compound; space group; case; functional; remark; surface energy [J m-2]
ordered Ga0.8Al0.2P (11-20) surface; R3m; d_slab = 7.7 Å; LDA; doubtful: it includes the strain energy of another functional's geometry; 1.04
Ca2CuO2Cl2 (100) surface; I4/mmm; d_slab = 5.7 Å; PET-OMat-S (machine-learned potential); -; 0.86